Computed values

HSE06 on r2SCAN geometries gives a Zn atom (bonded to 5 O; 3.82 Å from the defect) at an O vacancy (charge +2; the missing O was bonded to 2 In, 1 Ga and 1 Zn; nearest metals In at 2.4 Å, In at 2.5 Å, Zn at 2.5 Å, Ga at 2.9 Å and Ga at 3.4 Å) in amorphous InGaZnO4 cooled from the melt at 3 K/ps (remark: such values missed their lab check; a learned potential made the glass) a ⁶⁷Zn quadrupolar coupling constant C_Q of 23.1 MHz.